Within r2SCAN+rVV10, magnesium dibromide (MgBr$_{2}$) (space group P$\bar{3}$m1, #164) is found to have a hole effective mass m$_{h}$* in the (001) plane of 4.2 m₀ and a c-axis hole mass m$_{h}$,c of 0.52 m₀.
EuSr$_{2}$I$_{6}$ (space group C2/m, #12) was studied in r2SCAN+rVV10, where its m*$_{h}$,b equals 14 m₀.
C$_{14}$H$_{18}$F$_{6}$N$_{2}$O$_{2}$ (space group P$\bar{1}$, #2) was studied in r2SCAN+rVV10, where its effective hole mass along a direction tilted 7° from the c axis equals 4.3 m₀, its hole effective mass at 17° from the a axis equals 14 m₀ and its effective hole mass at 10 degrees from the direction perpendicular to the a–c plane equals 43 m₀.
Within r2SCAN+U, In$_{3}$FeNa$_{4}$O$_{8}$ (space group R$\bar{3}$m, #166) is found to have a hole effective mass m$_{h}$* in the (001) plane of 2.0 m₀ and a c-axis hole mass m$_{h}$,c of 17 m₀.